## BiTeI (P21/m), Te vacancy
DD-RSH-CAM results
remark: further charges may be stable
E(+2/0) - E_VBM: 0.62 eV
E_CBM - E(+2/0): 1.19 eV
E(0/−2) - E_VBM: 1.29 eV
E_CBM - E(0/−2): 0.52 eV

## calcium iridium fluoride (CaIrF₆) (C2/m)
r²SCAN+rVV10 results
magnetic moment per atom: 0.00 μB per atom

## scandium iridium boride (ScIr₃B₄) (P6₃/m), v_Ir×, at the Ir-rich extreme
r²SCAN results
formation energy E_f: 3.36 eV

## AgHg2BS4 (Pmn21), F on S's site, site 4b at 0.21 0.68 0.58, in the growth that favours it most
r²SCAN with HSE06 band edges results
E_form (EF at midgap): 0.52 eV